| Compound | Method | Remark | Result |
|---|---|---|---|
| cubic PdCu₃(100)/cubic BaSnO₃(100) stack | r2SCAN+rVV10 with HSE06 band edges | this method failed a lab check: a barrier's change between two metals on one substrate | electron barrier -0.286 eV; hole barrier 2.87 eV |
| fcc Al(111)/trigonal GaPO₄(101̄2) stack, fit 2 | r2SCAN+rVV10 with HSE06 band edges | this method failed a lab check: a barrier's change between two metals on one substrate | electron barrier 2.37 eV; hole barrier 4.34 eV |
| Fm-3m PtIn2(110) on F-43m AlSb(110) | r2SCAN+rVV10 with HSE06 band edges | this method failed a lab check: a barrier's change between two metals on one substrate | electron barrier 0.999 eV; hole barrier 0.555 eV |
| fcc Ag(111)/tetragonal KAgO(101) stack | r2SCAN+rVV10 with HSE06 band edges | this method failed a lab check: a barrier's change between two metals on one substrate | electron barrier 0.870 eV; hole barrier 2.09 eV |
| fcc Pd(110)/tetragonal InGaP₂(112) [zincblende (110)] stack, fit 4 | r2SCAN+rVV10 with HSE06 band edges | this method failed a lab check: a barrier's change between two metals on one substrate | electron barrier 0.917 eV; hole barrier 0.863 eV |
| Fm-3m Pt(110) on P63/mmc YSF(0001), fit 3 | r2SCAN+rVV10 with HSE06 band edges | this method failed a lab check: a barrier's change between two metals on one substrate | electron barrier 3.12 eV; hole barrier 0.408 eV |
| fcc Ag(111)/rhombohedral LaAlO₃(0001) stack, fit 3 | r2SCAN+rVV10 with HSE06 band edges | this method failed a lab check: a barrier's change between two metals on one substrate | electron barrier 1.28 eV; hole barrier 3.96 eV |
| Im-3m Cr(100) on Cmce KO(010) | r2SCAN+rVV10 with HSE06 band edges | this method failed a lab check: a barrier's change between two metals on one substrate | electron barrier 1.44 eV; hole barrier 2.79 eV |
| fcc Pt(111)/wurtz-stannite AgCd₂GaS₄(100) stack | r2SCAN+rVV10 with HSE06 band edges | this method failed a lab check: a barrier's change between two metals on one substrate | electron barrier 0.932 eV; hole barrier 1.29 eV |
| Ba(110)–LiAlO₂(100) interface | r2SCAN+rVV10 with HSE06 band edges | - | electron barrier 0.719 eV |
| tetragonal Mo₂B(001)/cubic GaP(110) stack, fit 2 | r2SCAN+rVV10 with HSE06 band edges | this method failed a lab check: a barrier's change between two metals on one substrate | electron barrier 1.25 eV; hole barrier 0.966 eV |
| Pd(001)–ZnWO₄(010) interface | r2SCAN+rVV10 with HSE06 band edges | - | electron barrier 1.13 eV |
| Fm-3m Co(111) on I4/mmm La2O2Te(103) | r2SCAN+rVV10 with HSE06 band edges | this method failed a lab check: a barrier's change between two metals on one substrate | electron barrier 1.24 eV; hole barrier 1.38 eV |
| ML WSe₂ contacted by HfSiS | r2SCAN+rVV10 with HSE06 band edges | this method failed a lab check: a barrier's change between two contacts, against spectra | electron barrier 1.24 eV; hole barrier 0.509 eV |
| tetragonal Ir₃Si(001)/triclinic HfZrO₄(001) [baddeleyite (001)] stack | r2SCAN+rVV10 with HSE06 band edges | this method failed a lab check: a barrier's change between two metals on one substrate | electron barrier 1.87 eV; hole barrier 3.50 eV |
| cubic TiC(100)/cubic ZnS(110) stack | r2SCAN+rVV10 with HSE06 band edges | this method failed a lab check: a barrier's change between two metals on one substrate | electron barrier 1.92 eV; hole barrier 1.49 eV |